Calculated properties

Formula & System & Theory & Remark & Reaction energy before product desorption, relative to the separated reactants [eV] & Reaction energy including product desorption, relative to the separated reactants [eV] & E_des of the gaseous product [eV] \\
\hline
aminated monoclinic HfO2(001) with 3.8 × 10¹⁴ cm⁻² bridging NH2 and 3.8 × 10¹⁴ cm⁻² bridging OH & reaction N-H* + Ru(EtCp)2 → N-Ru(EtCp)* + EtCpH (Ru(EtCp)2 = bis(ethylcyclopentadienyl)ruthenium), 1.06 nm² cell & HSE06-D3(BJ)//r2SCAN+rVV10 & not checked against measurements; the slab has a lower form & 0.76 & 1.61 & 0.85 \\